crystal  space group  theory  result  experimental value
Ba2AgNbO6  Fm-3m, no. 225  r²SCAN  density 6.68 g/cm³; E_hull (compound itself excluded from the hull) 62 meV per atom; E_coh 5.43 eV/atom  -
CdCN2  R3m  r2SCAN+rVV10  density 4.86 g/cm³; E_hull (compound itself excluded from the hull) 22 meV per atom; E_coh 4.69 eV/atom  -
CaSmAlO4  I4mm, no. 107  r2SCAN+rVV10  density 5.86 g/cm³; E_hull (compound itself excluded from the hull) 9 meV per atom  -
UO2(OH)2·H2O  C2/c  r2SCAN+rVV10  density 4.92 g/cm³; E_hull (compound itself excluded from the hull) 20 meV per atom; E_coh 4.88 eV/atom  UO3(H2O)2 (schoepite): density 4.83 g/cm³
Rb3AgSn4  Pmmn, no. 59  GGA-PBE  density 4.21 g/cm³; E_hull (compound itself excluded from the hull) -55 meV per atom; E_coh 2.47 eV/atom  -
BaCu2HfSe4  C2/m, no. 12  r2SCAN+rVV10  density 6.79 g/cm³; E_hull (compound itself excluded from the hull) 2 meV per atom; E_coh 4.77 eV/atom  -
K2MgH4  I4/mmm, no. 139  r²SCAN  density 1.62 g/cm³; E_hull (compound itself excluded from the hull) -6 meV per atom  -
Li4CuAlS4  P21, no. 4  GGA-PBE  density 2.48 g/cm³; E_hull (compound itself excluded from the hull) 17 meV per atom; E_coh 3.70 eV/atom  -